Compound  Method  Remark  Allen-Feldman thermal conductivity at 300 K [W/(m K)]  Thermal diffusivity at 300 K [mm²/s]
amorphous As45Te55  r²SCAN+rVV10  a learned potential made the glass; this method failed its lab check; its conductivities tend to be low  0.142  0.113
amorphous B67N9H24 (ρ = 1.426 g/cm³)  r²SCAN+rVV10  a learned potential made the glass; this method failed its lab check; its conductivities tend to be low  0.626  0.365
amorphous Si25C52H23 (ρ = 2.574 g/cm³)  r²SCAN+rVV10  a learned potential made the glass; this method failed its lab check; its conductivities tend to be low  1.08  0.525
amorphous 62.1SnO2-19.3Al2O3-18.6In2O3 (mol%)  r²SCAN+rVV10  a learned potential made the glass; this method failed its lab check; its conductivities tend to be low  0.813  0.330
amorphous Sb39Se61  r²SCAN+rVV10  a learned potential made the glass; this method failed its lab check; its conductivities tend to be low  0.179  0.136
amorphous Ta90Pb10 oxide  r²SCAN+rVV10  a learned potential made the glass; this method failed its lab check; its conductivities tend to be low  0.617  0.291
amorphous Sb26Ge20S49Se5  r²SCAN+rVV10  a learned potential made the glass; this method failed its lab check; its conductivities tend to be low  0.176  0.128
amorphous P10Se77S13  r²SCAN+rVV10  a learned potential made the glass; this method failed its lab check; its conductivities tend to be low  0.125  0.0985
amorphous Si55Ca20Zr17B8 oxide  r²SCAN+rVV10  a learned potential made the glass; this method failed its lab check; its conductivities tend to be low  0.739  0.384
amorphous La59Al31Hf10 oxide  r²SCAN+rVV10  a learned potential made the glass; this method failed its lab check; its conductivities tend to be low  0.719  0.336
amorphous Hf0.91Sc0.09O1.757N0.132  r²SCAN+rVV10  a learned potential made the glass; this method failed its lab check; its conductivities tend to be low  0.831  0.327
amorphous Si0.69Y0.31O1.342N0.335  r²SCAN+rVV10  a learned potential made the glass; this method failed its lab check; its conductivities tend to be low  0.812  0.399
amorphous Si0.82Al0.1Ba0.08O0.431N0.959  r²SCAN+rVV10  a learned potential made the glass; this method failed its lab check; its conductivities tend to be low  1.07  0.543
amorphous 81Y2O3-19Al2O3 (mol%)  r²SCAN+rVV10  a learned potential made the glass; this method failed its lab check; its conductivities tend to be low  0.904  0.389
amorphous Si39Te61  r²SCAN+rVV10  a learned potential made the glass; this method failed its lab check; its conductivities tend to be low  0.132  0.120
amorphous Si82N18 (ρ = 2.577 g/cm³)  r²SCAN+rVV10  a learned potential made the glass; this method failed its lab check; its conductivities tend to be low  0.807  0.437
amorphous 46.2TiO2-20Nb2O5-18.5Ta2O5-15.4Bi2O3 (mol%)  r²SCAN+rVV10  a learned potential made the glass; this method failed its lab check; its conductivities tend to be low  0.707  0.315
amorphous 52.6SiO2-42.1CaO-5.3P2O5 (mol%)  r²SCAN+rVV10  a learned potential made the glass; this method failed its lab check; its conductivities tend to be low  0.779  0.389
amorphous 89.5SiO2-7.2Y2O3-3.3La2O3 (mol%)  r²SCAN+rVV10  a learned potential made the glass; this method failed its lab check; its conductivities tend to be low  0.755  0.418
amorphous 38.9Al2O3-61.1SiO2 (mol%)  r²SCAN+rVV10  a learned potential made the glass; this method failed its lab check; its conductivities tend to be low  1.09  0.526
amorphous In14Ge11Te75  r²SCAN+rVV10  a learned potential made the glass; this method failed its lab check; its conductivities tend to be low  0.129  0.112
amorphous As20In8Se46Te26  r²SCAN+rVV10  a learned potential made the glass; this method failed its lab check; its conductivities tend to be low  0.141  0.110
amorphous 64.4SnO2-22.6ZnO-7.9Ga2O3-5.1Al2O3 (mol%)  r²SCAN+rVV10  a learned potential made the glass; this method failed its lab check; its conductivities tend to be low  0.791  0.317
amorphous 31.5La2O3-46.2ZrO2-22.3Ta2O5 (mol%)  r²SCAN+rVV10  a learned potential made the glass; this method failed its lab check; its conductivities tend to be low  0.763  0.332
amorphous Ta50Bi30Al12Nb8 oxide  r²SCAN+rVV10  a learned potential made the glass; this method failed its lab check; its conductivities tend to be low  0.606  0.282
amorphous Ge27Sb10Se34Te29  r²SCAN+rVV10  a learned potential made the glass; this method failed its lab check; its conductivities tend to be low  0.140  0.112
amorphous Al0.53Y0.47O0.766N0.49  r²SCAN+rVV10  a learned potential made the glass; this method failed its lab check; its conductivities tend to be low  0.910  0.403
amorphous Ga20Ge18S62  r²SCAN+rVV10  a learned potential made the glass; this method failed its lab check; its conductivities tend to be low  0.269  0.181
amorphous 97.4SiO2-2.6P2O5 (mol%)  r²SCAN+rVV10  a learned potential made the glass; this method failed its lab check; its conductivities tend to be low  0.898  0.549
amorphous 78.8ZnO·18.2In2O3·3Ga2O3  r²SCAN+rVV10  a learned potential made the glass; this method failed its lab check; its conductivities tend to be low  0.777  0.293
amorphous Zn72Ge28 oxide  r²SCAN+rVV10  a learned potential made the glass; this method failed its lab check; its conductivities tend to be low  0.695  0.273
amorphous 57.4SnO2-20.5SiO2-19.5MgO-2.6Ga2O3 (mol%)  r²SCAN+rVV10  a learned potential made the glass; this method failed its lab check; its conductivities tend to be low  0.771  0.324